DFT results

With r2SCAN, we obtain for an N dangling bond (backed by two Si) with added H near the interface of Si3N4 on the polar faces of Al0.25Ga0.75N (3.3 Å into the amorphous Si3N4 from interface 1, the metal face, (0001), of Al0.25Ga0.75N against Si3N4) (remark: one site in one model; shallow levels aren't counted; a lower structure may be missing) a lowest-energy charge state over the entire Al0.25Ga0.75N bandgap of 0.00 e. With HSE06, we obtain for Ga on Al's site near the interface of Al2O3 on Al0.25Ga0.75N(0001) (0.9 Å into the amorphous Al2O3 from interface 2, the N face, (000-1), of Al0.25Ga0.75N against Al2O3, at a site bonded to 1 N + 3 O) (remark: one site in one model; shallow levels aren't counted) a lowest-energy charge state over the entire Al0.25Ga0.75N bandgap of 0.00 e.